DFT results

According to DFT-HSE06, F$_{O}$ in theta-aluminum(III) oxide [C2/m] (charge 0, spin 1/2, on the O site with 3 Al at a mean 1.79 Å, about Cs symmetry, nucleus: Al with 1 F at 1.81 Å and 5 O at 1.82 to 2.00 Å, 3.51 Å from the atom with the most spin) (remark: this charge is never the stable one; the isotropic part lacks core polarization) has a principal ²⁷Al hyperfine coupling of smallest magnitude of 37.5 MHz, an intermediate-magnitude principal component of A(²⁷Al) of 37.6 MHz and a largest-magnitude principal value of the ²⁷Al hyperfine tensor of 44.6 MHz. At the DFT-HSE06 level, the V$_{N}$-O$_{N}$ associate in wurtzite aluminium nitride (charge +1, spin 1/2, about Cs symmetry, nucleus: Al with 2 N at 1.88 Å and 1 O at 1.99 Å, with the most spin) (remark: the isotropic part lacks core polarization) shows a principal ²⁷Al hyperfine coupling of smallest magnitude of 387 MHz, an intermediate-magnitude principal component of A(²⁷Al) of 393 MHz and a largest-magnitude principal value of the ²⁷Al hyperfine tensor of 451 MHz.